Calculated properties

r2SCAN+rVV10//rev-vdW-DF2 predicts that SiF4(a) → SiF3(a) + F(a) on the Ir(211) surface with a preadsorbed silicon density of 16.4 atoms/nm² (simulation cell of 1.09 nm² in the surface plane) (remark: the same calculation in rev-vdW-DF2 missed its lab check on clean surfaces' barriers; the surface itself rearranges; the layer rearranges into a lower form than its reference; the layer is metastable) has an ETS − EIS, with the adsorbed reactant as initial state of 0.96 eV and a reverse barrier height, Eb,rev, from products at infinite separation on the surface of 1.76 eV.

HSE06 predicts that an iridium substitutional on silicon (Ir_Si) in α-quartz SiO2 in P3221 (charge -3, spin 1, about C1 symmetry, nucleus: Ir with 4 O at 1.91 to 2.18 Å and 1 Si at 2.23 Å, part of the defect and with the most spin) (remark: transition-metal guests' couplings missed their lab check; the ground state is unsure; much of the isotropic part may be the PAW potential's error; the PAW potential made test molecules' isotropic parts too large; the orbital term is left out, and may be large; the isotropic part lacks core polarization; in a test radical the isotropic part was over 25% off the all-electron value) has a smallest-magnitude principal value of the ¹⁹³Ir hyperfine tensor of 63.4 MHz, a ¹⁹³Ir A-tensor principal component (middle by magnitude) of 92.9 MHz and a principal value of A(¹⁹³Ir) with the largest magnitude of 119 MHz.

ωB97M-V/SMD//B3LYP-D4 gives the first transition state for Si–O bond cleavage in Si(OSiH3)2(OH)-OSiH3 (SiO2 cluster model) by HF in water (3 further explicit waters, etchant at 1 mol/L, associative path; at this point: Si-F forms and 2 H transfers) a Wiberg bond order between the central Si and the leaving O of 0.62, a partial charge on the central Si from IAO population analysis of 1.89 e, an IAO-derived partial atomic charge on the O being displaced of -1.03 e and a forming-bond Si–F Wiberg index of 0.25.

HSE06 ΔSCF on r2SCAN+rVV10 geometries predicts that an F atom (in F3Si; bonded to Si; one of 2 alike) of reacted SiF4 (split into F3Si (on Hf and O) and F (on Hf)) on bare m-HfO2(-111) surface (coverage = 0.76/nm2) (remark: not checked against measurements; other products may be lower) has a F 1s XPS chemical shift referenced to the F atom bonded to Si in the free SiF4 molecule of -1.85 eV.

rev-vdW-DF2 gives an adlayer of NO on Mo/Si-terminated tetragonal MoSi2(110) (1.25 nm² cell) (remark: not checked against measurements) a mean energy of adsorption per adsorbed species at 2.4 nm⁻² (more negative = stronger binding, zero = unbound) of -3.01 eV, a mean energy of adsorption per adsorbed species at 5.6 nm⁻² (more negative = stronger binding, zero = unbound) of -2.69 eV, a mean energy of adsorption per adsorbed species at 8.0 nm⁻² (more negative = stronger binding, zero = unbound) of -2.47 eV, a mean energy of adsorption per adsorbed species at 8.8 nm⁻² (more negative = stronger binding, zero = unbound) of -2.33 eV and a mean energy of adsorption per adsorbed species at 9.6 nm⁻² (more negative = stronger binding, zero = unbound) of -2.19 eV.

HSE06 gives a substitutional cadmium dopant (Cd_Si) in Si (charge 0, spin 1, about C3v symmetry, nucleus: Si with 3 Si at 2.31 to 2.34 Å and 1 Cd at 2.57 Å, with the most spin, mean of 3 alike) (remark: the ground state is unsure) a net spin within the atom's Voronoi cell of 0.282 electrons, a PAW-sphere s spin population of the atom of 0.011 electrons, an integrated p spin density inside the atomic PAW sphere of 0.111 electrons and a d-orbital spin population in the atom's PAW sphere of 0.002 electrons.

PBEsol gives intragranular diffusion of N in bulk Rh (remark: the same calculation in r2SCAN missed its lab check) an energy penalty for substitutional occupancy by N relative to its most stable state there of 1.64 eV and a relative energy of interstitial N, referenced to the most stable N state there of 0.00 eV.

transition-state theory on optB88-vdW//r2SCAN+rVV10 gives HfCl4 adsorbed on a full inhibitor layer of acetic acid (bound by AcOH → C2H3O2* + ½ H2; 7.2 per nm²) on clean Pt(111) (in-plane cell area 1.67 nm², pressure of the gas 10 Pa) (remark: not checked against measurements; with estimated vibrations) a common logarithm of the fraction of sites occupied by the intact molecule at equilibrium at 250 °C, disregarding reactions of -9.3.

LAK on r2SCAN geometries gives an O atom (bonded to 2 In and 2 Zn; 3.53 Å from the defect) at an O vacancy (charge 0; the missing O was bonded to 3 In and 1 Zn; nearest metals Zn at 1.9 Å, In at 2.1 Å, In at 2.2 Å, In at 2.7 Å and Zn at 3.3 Å) in amorphous indium zinc oxide with an atomic In:Zn ratio of 1:1 (remark: such values missed their lab check; a learned potential made the glass; the structure isn't a minimum in HSE06; it may ionize in a larger cell) an oxygen-17 quadrupolar coupling C_Q of -1.55 MHz.

PBE0-D3(BJ)//ωB97X-D3(BJ) predicts that the gas-phase DEA channel RuH(PF3) + e⁻ → RuH⁻ + PF3 (remark: not checked against measurements) has a reaction threshold energy from thermochemistry at 0 K of 1.44 eV.

r2SCAN ΔSCF predicts that a fluorine substitutional on oxygen (F_O) in C-type Y2O3 (charge -1, atom: O with 4 Y at 2.21 to 2.30 Å and 1 F at 2.56 Å, 2.6 Å from the defect) (remark: such values missed their lab check) has an O 1s XPS chemical shift relative to the defect-free host of -0.51 eV, an initial-state contribution to the O 1s core-level shift relative to the perfect crystal of -0.50 eV and a ΔEB(O 1s) due to final-state effects (vs. the pristine host) of -0.01 eV.

PBE0-D3(BJ)//ωB97X-D3(BJ) gives the H-loss channel forming IrHF⁻ in DEA to gaseous IrH2F (remark: not checked against measurements) a reaction threshold energy from thermochemistry at 0 K of 0.57 eV.

r2SCAN-D4//ωB97X-D3(BJ) predicts that the gas-phase dissociation MgEtCl → MgCl + C2H5 (remark: not checked against measurements) has a bond dissociation energy (BDE) at 0 K of 2.10 eV.

ωB97M-V/SMD//B3LYP-D4 with no outer waters predicts that the aqueous conversion of [Mn(O2)(H2O)4]⁺ (distorted octahedral, quintet, ligand bound by 2 O) to [Mn(O2)(H2O)5]⁺ (pentagonal bipyramidal, quintet, ligand bound by 2 O) (balanced by liquid water; ligand, in any protonation state: peroxide) (remark: not checked against measurements; spin-contaminated) has a standard Gibbs energy change (ΔG°, 25 °C) of 8.1 kJ mol⁻¹.

PBEsol + Boltzmann transport with a constant mean free path gives YCu2Sn2 in P4/nmm (r²SCAN geometry) (remark: the same calculation in r2SCAN missed its lab check) an ordinary low-field Hall coefficient RH for B ∥ a at 295 K (negative for electrons) of 2.13 ×10⁻¹⁰ m³/C, a low-field ordinary RH (295 K, H ∥ c) of 3.32 ×10⁻¹⁰ m³/C and a 295 K ordinary Hall coeff. (low field, avg. over directions, − for electrons, + for holes) of 2.52 ×10⁻¹⁰ m³/C.

r2SCAN gives an O atom (bonded to 1 In and 3 Zn; to 1 In and 2 Zn without the defect; 3.13 Å from the defect) at an O vacancy holding one H (charge -1; as H on metal; the missing O was bonded to 4 Zn; nearest metals Zn at 1.3 Å, Zn at 1.7 Å, Zn at 1.7 Å, Zn at 2.8 Å and In at 3.3 Å) in amorphous In-Zn oxide (In:Zn = 1:3) (remark: such values missed their lab check; a learned potential made the glass; it may ionize in a larger cell; metals trap two of the electrons, and in HSE06 such forms are almost never as stable as charge +1; includes a lasting rearrangement of the glass) an oxygen-17 quadrupolar coupling C_Q of 2.17 MHz and a quadrupolar asymmetry parameter ηQ of 0.67.

B3LYP-D4/C-PCM gives the second transition state in the aqueous cleavage of the Si-O bond of Si(OH)3-OB(OH)2 (a cluster model of borosilicate glass) by water (helped by H3PO4) (3 further explicit waters, etchant at 1 mol/L, associative path; at this point: 2 H transfers) a Si-O bond distance (bond to the leaving group) of 1.811 angstrom and an abs(ν_imag) of 515 cm⁻¹.

RPBE//r2SCAN+rVV10 predicts that the reaction Bi (adatom) + Ge (top layer) → Bi (top layer) + Ge (adatom) (incorporation of an adatom) on clean Si(001)-2×1, with its top layer of Ge (periodic cell with a 2.36 nm² cross section) (remark: not checked against measurements) has an incorporation energy (negative if favourable) of -0.28 eV.

transition-state theory on r2SCAN+rVV10 gives the reaction O-H* + WF6 → O-WF5* + HF on disordered RuO2/Ru(0001) with 3.8 OH nm⁻², a stand-in for ruthenium's native oxide (in-plane cell area 1.57 nm², pressure of the gas 10 Pa) (remark: this method missed its lab check on sticking probabilities; a lower path may exist; one patch of a glass that a learned potential made; other bonds change too; with estimated vibrations) a log10 of the rate constant of the reverse reaction in s⁻¹ at 250 °C of 11.1.

HSE06+rVV10 on r2SCAN+rVV10 geometries predicts that Rh adatom on freestanding h-BN monolayer with a one-ring, six-atom pore, 6 rim atoms each bonded to one H (remark: not checked against measurements; a trap on the path costs more to leave; leaving the opening costs more) has an energy barrier for passing through the monolayer from the landing site of 0.28 eV.

transition-state theory on optB88-vdW//r2SCAN+rVV10 (no better than guessing on published processes) predicts that the initial uptake of Mo(CO)6 after the inhibitor 2,2,6,6-tetramethyl-3,5-heptanedione (enol) (100 Pa; a full layer wherever it stays) on bare Mo(110) versus amorphous Si3N4 with 4.3 NH2 and 4.3 NH per nm² (precursor at 10 Pa) (remark: r2SCAN+rVV10 missed its lab check on sticking probabilities; first steps on ideal surfaces, not a film's selectivity; one patch of a glass that a learned potential made; the slab has a lower form; this approach missed its lab check on selectivity; uptake on Mo(110) is rough) has a log10 of the uptake rate ratio of Mo(110) to Si3N4 at 150 °C of 21.4, a log10 of the uptake rate ratio of Mo(110) to Si3N4 at 250 °C of 17.1 and a log10 of the uptake rate ratio of Mo(110) to Si3N4 at 350 °C of 14.1.

PBE0-D3(BJ) predicts that gaseous Al(iPr-amd)Cl2 (iPr-amd: N,N'-diisopropylacetamidinate) has a permanent dipole moment of 6.37 D, an orbital energy of the HOMO, ε_HOMO of -6.74 eV, a calculated HOMO–LUMO separation of 6.19 eV, a zero-point vibrational energy of 653.4 kJ mol⁻¹ and a standard entropy S° at 298 K of 555 J/(mol K).

one-shot HSE06 on r2SCAN+rVV10 orbitals and geometries predicts that an isolated slab with 2 metal-atom layers built from bulk P21/c ZrO2 in the (001) orientation (H2O adsorbed on both faces, 2 per 27 Å² on each) (remark: not checked against measurements) has a relative energy (references: bulk monoclinic P21/c and free H2O, 0 K) of 24.3 meV per cation.

rev-vdW-DF2//r2SCAN+rVV10 predicts that an inhibitor layer of octylphosphonic acid (bound by OctPO3H2 + NH2* → PC8H18O3* + NH3) on amorphous Si3N4 surface with 4.3 NH2 nm⁻² and 4.3 NH nm⁻² (lateral cell area: 1.16 nm²) (remark: r2SCAN+rVV10 missed its lab check on layers' densities and losses; one patch of a glass that a learned potential made; the slab has a lower form) has a saturation coverage, until sites run out or further molecules gain over 1.0 eV less than the first of 4.3 molecules per nm².

PBEsol on r2SCAN geometries gives an extra Mo atom in amorphous Zr2Al2O7 (charge +3, mean over cells) (remark: not checked against measurements; a learned potential made the glass; an electronic state is unsure; a lower path may be missing; a saddle is unconfirmed) an Em for migration 10 Å away from the lowest-energy site of 5.23 eV.

HSE06 gives a nickel substitutional on silicon (Ni_Si) in 4H-SiC in P63mc (4H, Si(h) site, charge state -1, 3 unpaired electrons) (remark: its small supercell probably lowers the symmetry; from a small supercell, whose images affect the defect strongly) a minimum principal value of the onsite force-constant tensor Φii of the nickel atom of 15.6 eV/Å², a middle eigenvalue of the on-site force-constant matrix of Ni of 15.7 eV/Å² and an on-site spring constant k_max of nickel in the direction of greatest stiffness of 16.0 eV/Å².

B2GP-PLYP-D3(BJ)//ωB97X-D3(BJ) predicts that the gas-phase dissociative ionization e⁻ + CuCl(NH2) → Cu(NH2) + Cl⁺ + 2 e⁻ (remark: not checked against measurements; the double hybrid and the other functionals disagree) has a reaction threshold energy from thermochemistry at 0 K of 15.49 eV.

PBEsol on HSE06 geometries gives the mean line of the regular Ga atoms inside the Al0.5Ga0.5N in a stack of epitaxial Al0.5Ga0.5N constrained to the in-plane lattice of its GaN(0001) substrate (remark: one small model of the interface; the alloy is an ordered stand-in) a site-to-site standard deviation of the initial-state Ga 2p binding energy shift of 0.04 eV.

HSE06 on r2SCAN geometries gives vacancy-assisted ruthenium migration in Ti2CN in I41/amd (ordered compound, not a random alloy, X_Ti–V_Ti pair (X = migrating atom)) (remark: not checked against measurements; a hybrid on so coarse a k-mesh is unreliable in a metal; activation energies built on it missed their lab check) a 3D migration barrier of 4.10 eV.

scalar-relativistic MP2 gives a neutral Tc atom interacting with a neutral Bi atom in vacuum (lowest state found, referenced to the free atoms) (remark: not checked against measurements) an interaction potential at an internuclear distance of 1.1 Å of 200.8 eV.

PW6B95-D3(BJ)//ωB97X-D3(BJ) gives the gas-phase reaction HfCp2Cl2 + SiH3OSiOSiH3 → Hf(SiCl(OSiH3)2)Cp2Cl (second reactant: a molecular model of a twofold Si, which is a silylene; surface modeled: silica) (remark: not checked against measurements) an activation enthalpy ΔH‡ at 298 K for the singlet pathway from isolated reactants of -30.5 kJ mol⁻¹.

scalar-relativistic r2SCAN gives a neutral F atom interacting with a neutral Mn atom in vacuum (lowest state found, referenced to the free atoms) (remark: not checked against measurements) an interaction potential at an internuclear distance of 1.5 Å of -3.233 eV.